Mg3Y2Lu2Co2 (P2/m) by AM05 (remark: doubtful: it includes the strain energy of another functional's geometry) -> Mg3Y4Co2–Mg3Lu4Co2 mixing energy (P2/m endmembers as reference) 8.202 meV atom⁻¹
BaAu3Si(100) slab (I4mm), t_film = 9.3 Å by HSEsol+SOC -> calculated bandgap energy 0.00 eV
FeNiGa2 (P4/mmm), point defect Al_Ga, substitution level 1/16 by r2SCAN -> lattice parameter a 3.998 Å, cell parameter along the c axis 2.928 Å, average distance from the impurity site to the 8 nearest atoms 2.481 Å, volume change per atom -0.133 %
Ba2CuO4(001) slab (I4/mmm), t_film = 19.1 Å by HSE06 -> calculated bandgap energy 0.00 eV